chlorine substituted for nitrogen at the (112̄1) twin boundary in WC-structured TaN, one solute per 0.66 nm² of boundary area
functional: r²SCAN
remark: not checked against measurements
solute binding energy at the most stable site relative to a substitutional site in bulk TaN, negative if bound: -1.51 eV